Computed values

Experiment gives Fe (Im-3m) a saturation moment per atom of 2.217 μB. According to PBE, bcc Fe (Im-3m) has a net magnetic moment of 2.16 μB per atom.

According to PBE, the lithium iron tin oxide LiFeSnO₄ (C2) (on the lattice of LiFeTiO4) has a net magnetic moment of 0.00 μB per atom.

At the LDA level, the Mn-Co-Pt-Ni compound MnCoPtNi (Pmm2) (-0.5% biaxial strain in the (100) plane) shows a net magnetic moment of 1.39 μB per atom.

At the PBE level, the Cu-Co-Ni compound Cu₄Co₃Ni (P4/mmm) shows a net magnetic moment of 0.69 μB per atom.